Calculated properties

Cd$_{2}$MnTe$_{3}$ in #119 by r2SCAN => ΔH$_{f}$ -0.6 eV per atom
BGe$_{2}$V$_{5}$ in #140 by r2SCAN => ΔH$_{f}$ -0.5 eV per atom
PdSiTi in #62 by r2SCAN => ΔH$_{f}$ -0.9 eV per atom
CsNbSBr4 in C2 by r2SCAN+rVV10 => ΔH$_{f}$ -1.4 eV per atom
Cu$_{2}$ZnSiS$_{4}$ (copper zinc silicon sulfide) in #31 by HSE06 => ΔH$_{f}$ -0.7 eV per atom
Bi2O2(SO3) in P1 by r2SCAN+rVV10 => ΔH$_{f}$ -1.4 eV per atom
Ba$_{3}$Nb$_{4}$O$_{12}$ in #229 by r2SCAN => ΔH$_{f}$ -3.1 eV per atom
scheelite scandium vanadate by r2SCANh => ΔH$_{f}$ -3.1 eV per atom
wurtsalt N$_{2}$ZnZr by r2SCAN => ΔH$_{f}$ -1.1 eV per atom
B$_{2}$GdNi$_{2}$ in #15 by r2SCAN => ΔH$_{f}$ -0.5 eV per atom
NbO$_{5}$Sb in #15 by r2SCAN => ΔH$_{f}$ -2.2 eV per atom
BaIn2Te2S2 in Cccm by r2SCAN+rVV10 => ΔH$_{f}$ -1.1 eV per atom
ThSc2 in R-3m by r2SCAN => ΔH$_{f}$ 0.0 eV per atom
epsilon1-Cu3Ge in Pmmn by r2SCAN => ΔH$_{f}$ 0.0 eV per atom
Ga$_{2}$O$_{7}$Si$_{2}$ in #14 by r2SCAN => ΔH$_{f}$ -2.6 eV per atom
AsBePSi in #9 by r2SCAN => ΔH$_{f}$ -0.4 eV per atom
SnS$_{2}$ (tin(IV) sulfide) in #166 by r2SCAN+rVV10 => ΔH$_{f}$ -0.5 eV per atom; vs experiment: SnS2 (P-3m1): formation enthalpy = -154 kJ/mol, or -0.532 eV/atom (298 K)
CaAl2O4 in P6322 by r2SCAN => ΔH$_{f}$ -3.2 eV per atom; vs experiment: CaAl2O4 (P21/c): formation enthalpy = -2327 kJ/mol (298 K)
La$_{12}$Ni$_{6}$Zn in #204 by r2SCAN => ΔH$_{f}$ -0.2 eV per atom
AuNiSn in #194 by r2SCAN => ΔH$_{f}$ 0.2 eV per atom
CdMoTi$_{2}$ in #123 by r2SCAN => ΔH$_{f}$ -0.1 eV per atom
Cs2O2 in Immm by r2SCAN => ΔH$_{f}$ -1.1 eV per atom; vs experiment: formation enthalpy = -497.87 kJ/mol (298.15 K)
Sc$_{2}$O$_{2}$S (scandium oxysulfide) in #194 by r2SCAN+rVV10 => ΔH$_{f}$ -3.4 eV per atom; vs experiment: formation enthalpy = -1828 kJ/mol, or -3.789 eV/atom (hexagonal, 298 K)
Li$_{2}$S$_{4}$SiSr in #121 by r2SCAN => ΔH$_{f}$ -1.6 eV per atom